Calculated properties

When a defect pair of a hafnium dopant on a silicon site and an interstitial oxygen atom (Hf_{Si}–O_{i}) in beta-trisilicon tetranitride [P6_3/m, hexagonal] (charge -1, spin 1/2, about C1 symmetry, nucleus: Si with 4 N at 1.76 to 1.85 Å and 1 O at 1.79 Å, 1.79 Å from the atom with the most spin) is calculated with PBEsol on HSE06 geometries (remark: this charge is never the stable one), the Voronoi spin population of the atom is -0.006 electrons.
When the C/Mo(100) penetration TS (1.3 C atoms/nm², between its most stable site up to 2.15 Å deep and that 2.15 to 4.3 Å deep) is calculated with rev-vdW-DF2, the frozen-host vibration frequency of the carbon atom for the softer of its two modes transverse to the path is 626 cm⁻¹ and the C local vibrational mode (LVM) frequency, higher of two normal to the migration path, host frozen is 666 cm⁻¹.
We ran harmonic transition-state theory on RPBE//rev-vdW-DF2 on the elementary step (CH3)2NNH2* → CH3N(CH2)NH2* + H* on Cl-covered Ir(111) with 7.8 preadsorbed Cl atoms per nm² (1.03 nm² cell) (remark: the search may have missed a lower arrangement of the layer; may be too fast, as any rise to the separated fragments isn't counted; the reactant is unbound in this method, so this means little) and found that its log10 of the forward rate coefficient in s⁻¹ at 200 °C is 4.2, its log10 of the forward rate coefficient in s⁻¹ at 300 °C is 5.7 and its log10 of the forward rate coefficient in s⁻¹ at 400 °C is 6.8.
When a Ga atom (with a share of the trapped electrons; neighbours O at 1.90, 1.99, 2.02 and 2.04 Å; nearest metal In at 2.85 Å; 1.82 Å from the defect) at an O vacancy (charge 0; the missing O was bonded to 1 In and 2 Ga; nearest metals In at 1.4 Å, Ga at 1.8 Å, Ga at 2.3 Å, In at 3.5 Å and In at 3.5 Å) in amorphous mixed oxide of indium, gallium and zinc in the atomic proportions 3:1:1 is calculated with r²SCAN ΔSCF (remark: not checked against measurements; a learned potential made the glass; it may ionize in a larger cell), the ΔBE(Ga 2p) relative to the Ga mean in the defect-free film is -0.52 eV.
When a normal Si-Si bond in the near-interface region of SiO2 on (001)-oriented Si (model 2) (1.9 Å into the Si from interface 1, total charge +1, reaction: Si-H-Si → Si-Si + H on a nearby anion) is calculated with HISS (remark: one path at one site in one model; not checked against measurements), the forward activation energy is 1.67 eV.
When a defect pair of a silicon dopant on a zirconium site and a silicon dopant on a zirconium site (SiZr–SiZr) in monoclinic zirconium(IV) oxide (charge +1, C1 symmetry) is calculated with RPBE at r²SCAN's lattice, the mean distance from Si to 4 O neighbours for the defect's Si with the shorter distance to its nearest O, 72-site cell, one k-point is 1.663 angstrom and the ⟨d(Si–O)⟩ over 3 neighbours for the defect's Si with the longer nearest O separation (72-site supercell, one k-point) is 1.801 angstrom.
We ran HSE06 on r²SCAN geometries on an O atom (bonded to 1 In and 3 Ga; 4.00 Å from the defect) at an O vacancy (charge +2; the missing O was bonded to 2 In and 2 Ga; nearest metals Ga at 2.2 Å, In at 2.4 Å, In at 2.5 Å, Ga at 3.0 Å and Ga at 3.3 Å) in amorphous mixed oxide of indium, gallium and zinc in the atomic proportions 2:3:1 (remark: such values missed their lab check; a learned potential made the glass) and found that its ¹⁷O C_Q is 2.89 MHz.
When interstitial hydrogen in amorphous tin zinc oxide (Sn:Zn = 1:1) (155-atom sample no. 4) is calculated with HSE06 (relaxed in HSE06) + transition-state theory with r²SCAN prefactors (remark: a learned potential made the glass; the activation energy is too high, to judge by measurements on In-Ga-Zn oxides), the Ea(D) of the defect (q = +1, 100–400 °C) is 1.20 eV and the base-10 logarithm of the diffusivity prefactor D0 in cm²/s in the +1 charge state, 100–400 °C is -1.5.
We ran optB86b-vdW on a bilayer of GaSe-type GaInS2 (S-Ga-In-S from the bottom) in AbbA CaaC stacking (sites lettered from the bottom, anions in capitals) (remark: not checked against measurements) and found that its E_VBM − E_vac (top side) is -6.537 eV and its E_CBM w.r.t. the vacuum above the top surface is -5.136 eV.
When the etch step (*Ge)SiH2Cl + H2O(g) → *GeH + SiH2Cl(OH)(g) (H2O breaking the last Si-Ge back bond) on Ge(111), with one H on each top Ge atom (1.25 nm² cell) is calculated with transition-state theory on HSE06-D3(BJ)//r²SCAN+rVV10 with a CCSD(T) cluster correction (remark: r2SCAN+rVV10 missed its lab check on barriers), the log₁₀ of the barrier-crossing rate (s⁻¹ per free site) from the gas phase at 25 °C and 1 Torr is -18.9, the log₁₀ of the barrier-crossing rate (s⁻¹ per free site) from the gas phase at 250 °C and 1 Torr is -10.2, the log₁₀ of the barrier-crossing rate (s⁻¹ per free site) from the gas phase at 600 °C and 1 Torr is -5.4 and the log₁₀[k(25 °C)/s⁻¹] for reaction from the adsorbed complex is -11.9.
We ran ωB97X-D3(BJ) on the TS of the ligand exchange GeH2(CH2CH3)2(g) + Zn(C2H5)2(g) → GeH(CH2CH3)3(g) + ZnH(C2H5)(g) (singlet path) and found that its magnitude of the imaginary vibrational frequency is 242 cm⁻¹, its d(Ge–Zn) of the additional bond between the reactants is 2.59 angstrom, its Mayer bond index of the additional Ge–Zn bond joining the two reactants is 0.27 and its sum of Hirshfeld atomic charges Σq over the fragment from reactant 1 is -0.01 e.
When O vacancy with 2 added H atoms near the amorphous HfO2/amorphous Al2O3 interface (0.1 Å into the amorphous Al2O3 from interface 1) is calculated with HISS (remark: one site in one model; includes a wider rearrangement of the stack; the same calculation in HSE06 missed its lab check), the (+2/0) charge transition level above the VBM of amorphous HfO2 is 4.37 eV.
When SiF3N(CH3)2 adsorbed on δ-Ni2Si(100) (b < a < c setting) with Ni termination is calculated with optB88-vdW//rev-vdW-DF2 (remark: the same calculation in rev-vdW-DF2 missed its lab check on binding energies), the adsorption Gibbs free energy ΔG_ads(T, p) at T = 200 °C and p = 10 Pa, harmonic approximation is 0.20 eV.
When the reaction O-H* + SiMe3(OMe) → O-SiMe3* + MeOH (first ligand exchange) on hydroxylated m-HfO2(-111) with 2.3 terminal and 2.3 bridging OH groups per nm² (1.31 nm² cell) is calculated with ωB97M-V//r²SCAN+rVV10 (remark: r2SCAN+rVV10 missed its lab check on barriers; the barrier may be largely the molecule's release from another site; the path ends above the lowest product, and the step's own rise may be far lower; the saddle covers only part of the step), the overall energy barrier including desorption (largest rise from any state to a later one) is 1.39 eV.
When an In atom (neighbours O at 2.05, 2.10, 2.12 and 2.16 Å; nearest metal In at 3.13 Å; 2.19 Å from the defect) at an O vacancy (charge +1; the missing O was bonded to 3 In; nearest metals In at 2.2 Å, In at 2.3 Å, In at 2.8 Å, Zn at 3.6 Å and In at 3.7 Å) in amorphous mixed oxide of indium, gallium and zinc in the atomic proportions 10:1:1 is calculated with DFT (r2SCAN) (remark: not checked against measurements; a learned potential made the glass; it may ionize in a larger cell; this method's Ga and In couplings were 30 to 70% too small in two measured radicals; the isotropic part lacks core polarization; this form is never the stable one in HSE06), the A_iso(¹¹⁵In) is 918 MHz, the smallest-magnitude principal value of the ¹¹⁵In hyperfine tensor is 890 MHz, the ¹¹⁵In hyperfine interaction along the principal axis of second-strongest coupling is 891 MHz and the largest-magnitude eigenvalue of the In-115 hyperfine matrix is 974 MHz.
When the ligand transfer F* + SiBr4 → Br* + SiFBr3, which hands Br to a top Al atom (originally bonded to 6 F) on sixfold-coordinated site on the α-AlF3 (01-12) surface (1.92 nm² cell) is calculated with r²SCAN+rVV10 (remark: this method missed its lab check on barriers; the saddle may be that of another motion), the barrier height above an intermediate is 0.32 eV, the saddle-point energy relative to the separated reactants is -0.43 eV and the reverse barrier height referenced to the adsorbed products is 0.38 eV.
We ran DD-PBE0 on HSE06 geometries on a defect pair of a lanthanum dopant on a zirconium site and an interstitial hydrogen atom (La_{Zr}–H_{i}) in hafnium zirconate [Pc, monoclinic] (polar orthorhombic phase, Hf and Zr in alternate (001) planes, charge +1, spin 1/2, about C1 symmetry, nucleus: Hf with 7 O at 2.01 to 2.28 Å, 4.01 Å from the atom with the most spin) (remark: a lower, rearranged state exists) and found that its Voronoi spin population of the atom is 0.007 electrons.
When the dissociation step *Al(CH3)Cl → *AlCl + *CH3 on the (110) facet of RuAl terminated by both Al and Ru is calculated with r²SCAN+rVV10//rev-vdW-DF2 (remark: the same calculation in rev-vdW-DF2 missed its lab check; the slab's lower magnetic state isn't used), the activation energy (Ea) relative to the adsorbed reactant state is 0.13 eV.
When the Mn impurity at a coherent Ir(111)–Ru(0001) interface (one solute atom per 0.77 nm², matched at 1:1 surface cells, rotated by 0°, Ru strained by 0.5% and 0.5%) is calculated with DFT (r2SCAN) (remark: this method missed its lab check; an idealized interface, with no sites tried inside the Ru; the conductor would break within itself first), the free-surface minus interface segregation energy per solute atom (Rice-Wang, negative = embrittling), with the solute on the Ir fracture surface is -0.34 eV and the solute-induced change in work of separation, with the solute on the Ir side after fracture is -0.07 J/m2.
We ran B3LYP-D4/C-PCM on the first transition state for Si-Ge bond cleavage by HF with H3O⁺ in the SiGe cluster model SiH2(OH)-GeH3 in water (3 further explicit waters, etchant at 1 mol/L, its parts already together, associative path; at this point: Si-F forms and H transfer) and found that its Si–Ge distance to the leaving group is 2.447 angstrom, its magnitude of the imaginary vibrational frequency is 201 cm⁻¹, its length of the forming Si–F bond is 2.090 angstrom and its angle between the forming bond and the leaving-group bond is 179 deg.
We ran r²SCAN-D4 on a saddle from the learned potential OrbMol-v2 on the gas-phase silylation reaction CrO2Cl2 + SiHCl3 → CrO2(SiCl3)Cl + HCl (remark: not checked against measurements; DFT didn't confirm this saddle) and found that its saddle-point electronic energy on the singlet PES relative to the reactant asymptote is 144.6 kJ mol⁻¹.
We ran DFT (r2SCAN) on an excess Y atom in non-crystalline NbN (relaxed from the largest voids, mean over sites) (remark: a learned potential made the glass) and found that its net Bader charge on Y at the saddle point of the lowest-barrier jump is 1.78 e, its atomic volume of Y from Bader analysis, saddle point of the easiest hop is 13.7 Å^3, its atomic magnetic moment of Y at the saddle of the minimum-barrier hop is 0 μB and its distance between Y and the closest neighboring atom at the saddle point of the lowest-barrier jump is 2.20 angstrom.
We ran PBE0-D3(BJ)//ωB97X-D3(BJ) on the gas-phase ligand exchange Ni(acac)2 + SiH3N(CH3)2 → Ni(N(CH3)2)(acac) + SiH3OC(CH3)(CHC(CH3)(O)) (acac: acetylacetonate) (remark: not checked against measurements; a ground state's spin is unsure; a far lower saddle may exist) and found that its H(TS) − H(separated reactants) at 298 K for triplet step 1 of 2 is 47.0 kJ mol⁻¹.
We ran r²SCAN+rVV10 on the band of the Si-O stretch of OH bonded to Si (mixed with the bend of OH bonded to Si; motion of the slab's own bonds; 5 modes per cell) at the reacting site before the step O-H* + GaMe3 → O-GaMe2* + CH4 on OH-terminated α-cristobalite SiO2(101) with 4.9 single Si-OH groups per nm² (1.6 nm² cell) (remark: not checked against measurements) and found that its IR intensity per cell with the field normal to the surface is 370 km/mol.